Calculated properties

With MACE-MPA-0 (machine-learned potential), we obtain for Hg2Be3S3Te2 (#160) a lowest optical phonon frequency at Γ (imaginary shown as negative) of 19.12 1/cm. Calculations on ordered Cd0.2Hg0.8Se0.2Te0.8 (#160) (biaxially strained by +4.5% in the (11-20) plane) with DFT (PBEsol) yield a lowest optical phonon frequency at Γ (imaginary shown as negative) of 18.06 1/cm. Calculations on HfSeTe (#156) with optB88-vdW yield a lowest optical phonon frequency at Γ (imaginary shown as negative) of 85.76 1/cm. Calculations on VCrPt4 (Pmmm) (+3% uniaxial strain along [010], other dimensions held) with DFT (PBEsol) yield a lowest optical phonon frequency at Γ (imaginary shown as negative) of 67.30 1/cm. With rev-vdW-DF2, we obtain for LaOI (lanthanum oxyiodide) (#129) a lowest optical phonon frequency at Γ (imaginary shown as negative) of 63.47 1/cm, an orientation-averaged phonon thermal conductivity at 300 K of 5.607 W/(m K), a κph(300 K) perpendicular to the c axis of 7.888 W/(m K) and a Tr(κL)/3 at 300 K with zero isotopic mass variance of 5.610 W/(m K). Calculations on CaZnSn (#186) (at 1.5 GPa) with r2SCAN meta-GGA yield a lowest optical phonon frequency at Γ (imaginary shown as negative) of 93.57 1/cm. With r2SCAN meta-GGA, we obtain for L12 NbIr3 (biaxially strained by +0.75% in the (001) plane) a lowest optical phonon frequency at Γ (imaginary shown as negative) of 129.8 1/cm. With DFT (PBEsol), we obtain for V3IrPt2 (#12) a lowest optical phonon frequency at Γ (imaginary shown as negative) of 92.48 1/cm.